Simulation summary

Compound & Space group & Theory & Remark & Formation energy per atom [eV/atom] \\
\hline
Co-Rh-Fe-Ga compound CoRh$_{3}$Fe$_{2}$Ga$_{2}$ & Fmmm & HSE06 & - & -0.68 \\
Ag2ZnGeTe4 & I-4 & PET-OMat-S (machine-learned potential) & - & -0.20 \\
Mn-Co-Al compound Mn$_{2}$CoAl$_{3}$ & P4/mmm & WC & doubtful: it includes the strain energy of another functional's geometry & -0.35 \\
V-Mo compound VMo & Pm-3m & r²SCAN & - & -0.13 \\
K$_{3}$Mg$_{2}$F$_{7}$ (potassium magnesium fluoride) & I4/mmm & PBEsol & - & -3.20 \\
Ta2W2Ir & I4/mmm & HSE06 & - & -0.27 \\
ordered Sn$_{0.125}$Ge$_{0.125}$Si$_{0.75}$ & R3 & PET-OMat-S (machine-learned potential) & - & 0.19 \\
RbClF$_{2}$ & R-3m & r²SCAN & - & -1.81 \\
Ti-Ag-Al compound Ti$_{2}$AgAl$_{3}$ & P3m1 & HSE06 & - & -0.11 \\
HfPdNiGa & F-43m & LDA & doubtful: it includes the strain energy of another functional's geometry & -0.64 \\
Ca-Ag-Ga compound CaAg$_{2}$Ga & R-3m & vdW-DF-cx & doubtful: it relaxed to a cell whose proportions differ from the given one's by over 8% & -0.26 \\
ordered AgHgPSe$_{3.5}$S$_{0.5}$ & P1 & PBEsol & - & -0.14 \\
La$_{2}$PtZnN (lanthanum platinum zinc nitride) & P4/mmm & MS-B86bl & - & -0.74 \\
Na$_{3}$CrH$_{6}$ (sodium chromium hydride) & R-3 & RPA@r2SCAN & - & -0.22 \\
PtGe2 & Fm-3m & BEEF-vdW & - & -0.25 \\
LaTiPd2 & P4/mmm & MACE-MPA-0 (machine-learned potential) & - & -0.58 \\